crystal & symmetry & case & functional & result \\
\hline
S₂Te₄Ti₃ & P3m1, #156 & at 2 GPa & HISS & theoretical band gap 0.0 eV \\
CuScSe₂ & I4̄2d, #122 & - & PBEsol & B_0 66 GPa \\